Simulation summary

compound & space group & functional & remark & highest zone-center phonon frequency [cm-1] \\
\hline
barium calcium oxide (Ba3CaO4) & Cmmm, no. 65 & SOGGA & without LO-TO splitting & 433 \\